binary-encounter-Bethe (BEB) theory on Hartree-Fock orbitals with an ωB97M-V threshold predicts that gaseous c-C2H4O (name: ethylene oxide) has a peak total electron-impact ionization cross section of 6.61 Å².
PBE0-D3(BJ)//ωB97X-D3(BJ) predicts that dissociative electron ionisation of isolated SiF3(OAc) (products: SiF3, rearranged OAc⁺, 2 e⁻) (remark: not checked against measurements) has a thermochemical threshold energy at 0 K of 12.94 eV.
DFT-r2SCAN gives a Ga atom (bonded to 4 O; 3.72 Å from the defect) at interstitial H (charge +1; as a hydroxyl; nearest metals In at 2.5 Å, In at 2.5 Å, Zn at 2.6 Å, In at 2.7 Å and In at 2.7 Å) in amorphous InGaZnO4 of low density (4.75 g/cm³) (remark: not checked against measurements; a learned potential made the glass; without the cell's charged background, about 0.2 eV higher per unit of positive charge; with the core hole its sign may differ) an initial-state Ga 1s binding-energy shift (relative to its element's mean in the defect-free film) of 0.29 eV and an initial-state Ga 1s binding-energy shift (relative to the same atom without the defect) of 0.06 eV.
r²SCAN+rVV10 predicts that one Cu atom on suspended single-layer 1H-MoS2 with one O substituting for S on the upper side (where it lands from above) has a Bader charge of Cu of 0.53 e, a Hirshfeld moment of Cu of 0.26 μB, a net spin moment of 1 μB, a shortest Cu-O distance of 2.06 Å, a shortest Cu-S distance of 2.25 Å and a shortest Cu-Mo distance of 2.69 Å.
CCSD(T)//ωB97X-D3(BJ) predicts that the gas-phase dissociative electron attachment e⁻ + SiMe2I2 → SiMeI2⁻ + CH3 (remark: not checked against measurements) has a thermochemical threshold energy at 0 K of 1.13 eV.
scalar-relativistic ωB97M-V gives an isolated pair of neutral Ru and Cs atoms (lowest electronic state found, relative to the separate atoms) (remark: not checked against measurements) an interaction energy (0.8 Å apart) of 668.4 eV, an interaction energy (0.9 Å apart) of 425.3 eV, an interaction energy (1 Å apart) of 273.6 eV, an interaction energy (1.1 Å apart) of 175.0 eV, an interaction energy (1.2 Å apart) of 112.6 eV and an interaction energy (1.3 Å apart) of 72.78 eV.
ωB97M-V//r²SCAN+rVV10 gives the reaction Sc* + 3 F* + 2 Hacac(g) → Sc vacancy + ScF(acac)2(g) + 2 HF(g) at a top Sc atom (originally bonded to 6 F) on sixfold-coordinated site on ScF3(100) (1.62 nm² cell) (remark: r2SCAN+rVV10 missed its lab check on which materials etch; includes a rearrangement of the surface; the vacancy's form may be peculiar to r2SCAN+rVV10) an overall reaction energy per atom removed of 3.27 eV.
optB88-vdW//rev-vdW-DF2 predicts that CN on Al-terminated theta-CuAl2(001) (1.46 nm² cell) (remark: not checked against measurements; the surface itself rearranges) has a mean formation energy per adsorbate (4.1 per nm², against CH4(g), NH3(g) and H2(g)) of 1.97 eV and a mean formation energy per adsorbate (6.8 per nm², against CH4(g), NH3(g) and H2(g)) of 2.04 eV.
harmonic transition-state theory on r²SCAN+rVV10//rev-vdW-DF2 gives the reaction SiI3CH2CHCH2(a) → SiI2CH2CHCH2(a) + I(a) on PtSi(011), Si termination, b < a < c axis convention (remark: the same calculation in rev-vdW-DF2 missed its lab check on barriers; the barrier may be too low, as DFT didn't follow the whole path) a log10 of the forward rate constant in s⁻¹ (200 °C) of 9.6, a log10 of the forward rate constant in s⁻¹ (300 °C) of 10.2, a log10 of the forward rate constant in s⁻¹ (400 °C) of 10.5, a log10 of the backward rate constant in s⁻¹ (300 °C, per site at unit coverages) of -4.3 and a log10 of the reaction probability per collision from the gas (300 °C) of 0.0.
LAK + Boltzmann transport with a constant relaxation time gives PdLaAs in P63/mmc, #194 (r2SCAN structure) (remark: the same calculation in r2SCAN missed its lab check on Hall coefficients for a constant mean free path; its Fermi surface is small, so slight doping could change this greatly; the mean Hall coefficient's sign depends on the scattering that is assumed; so anisotropic that a polycrystal's value can lie far from the mean) an ordinary weak-field Hall coefficient at 295 K (negative if electron-like) (field along a) of 272 ×10⁻¹⁰ m³/C, an ordinary weak-field Hall coefficient at 295 K (negative if electron-like) (field along c) of 230 ×10⁻¹⁰ m³/C and an ordinary weak-field Hall coefficient at 295 K (negative if electron-like) (averaged over directions) of 258 ×10⁻¹⁰ m³/C.
PBEsol on rescaled r²SCAN geometries gives an unsupported 3.09-nm-thick nanosheet with (10-10) faces, made of Os in P63/mmc, #194 (26 atomic layers, both faces Os-terminated and cut 0.79 Å above the next layer, 300 K, current along [0001]) (remark: not checked against measurements; functionals differ widely on its moments) a ballistic conductance per width of 39.5 G₀/nm, a ballistic conductance per cross-sectional area of 0.994 ×10¹⁵ S/m², a ratio to the bulk's ballistic conductance per area of 0.688 and a ratio to the bulk's conductivity (at the same constant relaxation time) of 0.519.
B3LYP-D4/C-PCM predicts that the fifth intermediate in the aqueous cleavage of the Si-N bond of Si(NHSiH3)F2-NHSiH3 (a cluster model of silicon nitride) by water (helped by H3PO4) (3 further explicit waters, etchant at 1 mol/L, associative path; at this point: adduct) has a Si-N distance (bond to the leaving group) of 1.961 Å.
DFT (LDA) gives tetragonal (P42/nmc) Hf0.5Zr0.5O2 with La on 12.5% of the cation sites, Ti on 6.25% of the cation sites and compensating vacancies on 3.12% of the O sites (stress-free, one quasi-random Hf13Zr13La4Ti2O62 cell) (remark: not checked against measurements; the tetragonal cell is distorted, and is tetragonal only on average) a shortest edge of the pseudocubic cell of 5.083 Å, a middle edge of the pseudocubic cell of 5.101 Å and a longest edge of the pseudocubic cell of 5.141 Å.
r²SCAN-D4//ωB97X-D3(BJ) gives the gas-phase dissociation Si(NMe2)(OMe)3 → Si(NMe2)(OMe)2 + OCH3 (remark: not checked against measurements) a bond dissociation energy at 0 K of 4.88 eV.
ωB97X-D3(BJ) predicts that the gas-phase ligand exchange SiH3N(CH3)2 + Al(CH3)3 → SiH3CH3 + Al(N(CH3)2)(CH3)2 has a Si-N distance (reacting bond in the first reactant) of 1.72 Å, a Si-N Mayer bond order (reacting bond in the first reactant) of 1.11, a Hirshfeld charge on the Si in the first reactant of 0.34 e, a Al-C distance (reacting bond in the second reactant) of 1.96 Å, a Al-C Mayer bond order (reacting bond in the second reactant) of 1.05 and a Hirshfeld charge on the Al in the second reactant of 0.59 e.
optB88-vdW//rev-vdW-DF2 gives the deposition reaction MoO2Cl2 + 2 SiCl4 + 7 H2 → MoSi2 + 10 HCl + 2 H2O (solid MoSi2, all other species gaseous) (remark: this method missed its lab check, putting depositions too far uphill) an electronic reaction energy of 5.98 eV, a reaction free energy with each gas at 1 bar (200 °C) of 4.66 eV, a reaction free energy with each gas at 1 bar (300 °C) of 4.31 eV and a reaction free energy with each gas at 1 bar (400 °C) of 3.96 eV.
PBE0-D3(BJ)//ωB97X-D3(BJ) gives electron-impact ion-pair formation from gas-phase TaOBr2 giving TaBr2⁺ and O⁻ (remark: not checked against measurements) a thermochemical threshold energy at 0 K of 14.13 eV.
ωB97X-D3(BJ) predicts that gaseous BMe2(OSiMe3) (name: dimethyl(trimethylsiloxy)borane) has a Hirshfeld charge on the B atom of 0.24 e, a Hirshfeld charge on each methyl ligand of -0.07 e and a Hirshfeld charge on the trimethylsiloxo ligand of -0.10 e.
optB88-vdW//rev-vdW-DF2 gives dissociation of adsorbed CH3NC(CH2)N into CH2NC(CH2)N* and H* on Si-terminated NiSi2(111) (remark: the same calculation in rev-vdW-DF2 missed its lab check) an activation barrier from the adsorbed reactant of 1.23 eV.
PBE0-D3(BJ)//ωB97X-D3(BJ) gives the gas-phase dissociative ionization e⁻ + Si(NCO)2 → Si(NCO) + NCO⁺ + 2 e⁻ (remark: not checked against measurements) a thermochemical threshold energy at 0 K of 16.39 eV.
HSE06 + one-dimensional multiphonon theory predicts that a missing N atom in 2H-AlN (net spin 1 μB at charge +2 and 0 μB at charge +1) (remark: such values missed their lab check badly, and real capture can be far faster) has a direct multiphonon capture cross-section at 300 K (hole capture at charge +1) of 3.8e-19 cm², a direct multiphonon capture cross-section at 150 K (hole capture at charge +1) of 5.4e-20 cm², a direct multiphonon capture cross-section at 450 K (hole capture at charge +1) of 8.4e-19 cm², a direct multiphonon capture coefficient at 300 K (hole capture at charge +1) of 3.5e-12 cm³/s and an activation energy of the capture cross-section near 300 K (hole capture at charge +1) of 0.06 eV.
ωB97X-D3(BJ) predicts that gaseous RuH3 (name: ruthenium trihydride) has a zero-point energy of 0.530 eV.
ωB97M-V/C-PCM//B3LYP-D4 gives the aqueous cleavage of the Si-O bond of SiH(OSiH3)2-OSiH3 (a cluster model of hydrogen silsesquioxane) by water (helped by H3PO4) (3 further explicit waters, etchant at 1 mol/L, associative path) (remark: this method missed its lab check) a Gibbs energy of the reactant complex relative to the separated reactants (25 °C) of 28.1 kJ/mol, a Gibbs energy of the first transition state relative to the separated reactants (Si-O forms, 25 °C) of 72.6 kJ/mol, a Gibbs energy of the intermediate relative to the separated reactants (adduct, 25 °C) of 71.6 kJ/mol, a Gibbs energy of the second transition state relative to the separated reactants (Si-O breaks and 2 H transfers, 25 °C) of 80.2 kJ/mol and a Gibbs energy of the product complex relative to the separated reactants (25 °C) of 33.0 kJ/mol.
PBE0-D3(BJ)//ωB97X-D3(BJ) predicts that the gas-phase dissociative electron attachment e⁻ + AlCl(NMe3) → AlCl⁻ + NMe3 (remark: not checked against measurements) has a thermochemical threshold energy at 0 K of 0.39 eV.
B3LYP-D4/C-PCM predicts that the third transition state in the aqueous cleavage of the Si-O bond of SiF3-OSi(OH)3 (a cluster model of SiO2) by HF with acetic acid (3 further explicit waters, etchant at 1 mol/L, its parts already together, associative path; at this point: H transfer) has a Si-O distance (bond to the leaving group) of 1.854 Å and a magnitude of the imaginary frequency of 324 cm-1.
RPBE predicts that threefold-coordinated Si with back bonds to one Ge, one O and one Si near the interface of HfO2/SiO2 on Si-strained Si0.75Ge0.25(001) (0.6 Å into the Si0.75Ge0.25 from interface 1, the upper (001) face of Si0.75Ge0.25 against SiO2, total charge 0, reaction: Si-F + H2O → Si-OH + HF) (remark: one path at one site in one model; not checked against measurements) has an energy of the initial state relative to the neutral passivated site alone and H2O in the gas of -0.98 eV and an energy of the final state relative to the neutral passivated site alone and H2O in the gas of 0.83 eV.
RPBE + harmonic transition-state theory on rescaled r²SCAN geometries and vibrations predicts that O interstitial migration in Ag in Fm-3m, #225 (remark: the same calculation in r2SCAN missed its lab check on diffusivities) has a log10 of the diffusivity in m²/s (100 °C) of -11.9, a log10 of the diffusivity in m²/s (400 °C) of -9.4, a log10 of the diffusivity in m²/s (800 °C) of -8.2, an activation energy of diffusion (Arrhenius slope at 400 °C) of 0.41 eV and a log10 of the diffusion prefactor D0 in m²/s (400 °C) of -6.3.
DFT-r2SCAN gives an interstitial O2 molecule in amorphous Ga-Zn oxide (Ga:Zn = 5:1) (charge 0, as a triplet O2 molecule, with O bonded to no metal, and O bonded to no metal) (remark: a learned potential made the glass) a O-O bond length of 1.209 Å, a highest harmonic wavenumber of the defect's atoms, with the host held of 1565 cm-1 and a mean Bader charge of that O of -0.05 e.
B2GP-PLYP-D3(BJ)//ωB97X-D3(BJ) gives the gas-phase dissociative ionization e⁻ + OEt → HCHO⁺ + CH3 + 2 e⁻ (parent molecule: ethoxyl radical) (remark: not checked against measurements; a structure keeps a stray imaginary mode) a thermochemical threshold energy at 0 K of 11.31 eV.
PBE0-D3(BJ) on r²SCAN+rVV10 geometries predicts that the reaction Mg-O + H2O → Mg-OH + H-O of one molecule with one Mg-O bond in MgSiO3 in the amorphous state (mean over 3 typical bonds) (remark: the same calculation in r2SCAN+rVV10 missed its lab check on reaction energies; a learned potential made the glass; the search is unsure in glasses with a metal; many such bonds gave no path; at some sites the attacked bond doesn't fully break; at some sites the product is barely a minimum) has a reaction energy (from the free gas and the empty glass, negative if favourable) of 0.54 eV.
r²SCAN+rVV10 predicts that antipolar orthorhombic (Pbca) HfO2 doped with 3.12 cat.% Mg, charge-compensated by oxygen vacancies on 1.56% of the O sites (clamped to the polar phase's (001) plane at -2% biaxial strain, in its own lowest orientation, one quasi-random Hf31MgO63 cell) has a volume per cation site of 32.85 Å³ and a mean in-plane stress (positive if tensile) of -0.3 GPa.
rev-vdW-DF2 gives CH2C* dissociation into CH2* and C* on W(110) (remark: this method missed its lab check) an activation barrier from the adsorbed reactant of 1.21 eV.